DFT results

Crystal & Symmetry & System & Theory & Remark & Result \\
\hline
In4Te3 & Pnnm & - & AMSET (on r²SCAN's bands) & - & μ_e in the photodiode 296.4 cm2/V·s; mobility μ_p of holes in the photodiode material 204.7 cm2/V·s \\
La2Sn5 & Cmmm & - & r²SCAN+rVV10 & - & calculated band gap 0.00 eV \\
PrSmS3 & Pnma & (100) surface & r²SCAN+rVV10 & - & E_surf 0.70 J m-2 \\
TaPt & P4/mmm & - & DFT-PBEsol & - & resistivity of a square wire of width 8 nm at room temperature, including spin-orbit coupling 16.2 uOhm cm \\
MgCd4Te5 & I-4m2 & - & r²SCAN+rVV10 & - & κ_L along a at room temperature (BTE, r2SCAN) 3.77 W/m·K; lattice thermal cond. κ_latt ∥ b (T = 300 K, r2SCAN, Boltzmann eq.) 3.77 W/m·K; c-axis lattice thermal conductivity at room temperature from the Boltzmann transport equation with r2SCAN 3.02 W/m·K; phonon mean-free-path at a normalised accumulated thermal conductivity of 0.5 at room temperature (Peierls–Boltzmann equation, r²SCAN) 125.8 nm; mean κ_lat at room temperature with no phonon–isotope scattering (r2SCAN phonon BTE) 3.57 W/m·K; τ_4ph⁻¹/τ_tot⁻¹ for heat-carrying modes (r2SCAN-BTE, T = 300 K) 31.4 % \\
Y5Si3C & P63/mcm & - & DFT-r2SCAN & - & volume per atom 22.2 Å^3/atom \\
CdSbP & C2 & - & r²SCAN+rVV10 & - & volume per atom 26.3 Å^3/atom \\
CaAg2Si2 & I4/mmm & - & DFT-r2SCAN & - & D_calc 5.44 g/cc; formation energy with respect to competing phases 12 meV per atom; atomisation energy per atom 3.73 eV/atom; Fermi-level density of states 0.26 per eV per atom \\
AgCd2InS4 & Pmn21 & carriers: holes & HSE06 with spin-orbit coupling where it matters, averaged at 300 K, over all directions & - & average hole effective mass (HSE06) 1.19 m_e \\
La4P3S & Cmmm & - & r²SCAN+rVV10 & - & net spin moment 0.00 μB per atom \\
Fe13Ge2(1-21) & P-1 & - & DFT-r2SCAN & - & E_vac − E_F 4.69 eV \\
ScMg2Sn & P4/mmm & - & r²SCAN+rVV10 & - & bulk modulus B 62 GPa \\
Ba(VO)2(PO4)2 & P21/c & - & r²SCAN+U & - & modulus of rigidity 31 GPa; tensile modulus 83 GPa \\
Rh4Pd2In2C & I4/mmm & - & DFT-r2SCAN & - & bulk modulus B 199 GPa \\
CaMn4O8 & P21/c & - & DFT-HSE06 & - & calculated smallest direct band-gap energy E_g,dir 2.90 eV; D_calc 4.54 g/cc; formation energy with respect to competing phases -8 meV per atom \\
MgTi4N5 & Immm & - & r²SCAN, for the best-conducting or the mean polarisation & above a zero of ε1 at 2.05 eV that is too damped to count & lowest plasmon resonance energy (max-conductivity or avg. polarization) 11.73 eV \\
fergusonite gadolinium orthoniobate & - & - & DFT-r2SCAN & - & maximum local magnetic moment 6.88 Bohr magnetons; saturation magnetization 0.00 T; E(lowest non-FM order) − E(FM) -1 meV per magnetic atom \\
YSnF7 & P2_1 & - & r²SCAN0 & - & calculated band gap 9.05 eV \\
Sc4NS3 & Cmmm & - & DFT-r2SCAN & - & modulus of rigidity 82 GPa; tensile modulus 201 GPa \\
TiTe4 & P4/mcc & - & r²SCAN+rVV10 & - & modulus of rigidity 23 GPa; tensile modulus 57 GPa \\
Ba2Hf7O16 & R-3 & - & r²SCAN, of the electrons alone, at long wavelengths & - & linear birefringence 0.043; refractive index (RI) 2.087 \\
wurtzite cadmium(II) telluride & - & - & strained cells' stresses (r²SCAN+rVV10) & - & input longitudinal modulus for the AMSET calculation 60 GPa \\
calcium pyroantimonate(110) & Imma & - & DFT-r2SCAN & - & E_surf 1.34 J m-2 \\
HfNbB4 & Immm & - & derived from Eliashberg theory (on r²SCAN's linear response, with PBEsol's spin-orbit correction) & - & thermodynamic critical magnetic field at 0 K 6 mT \\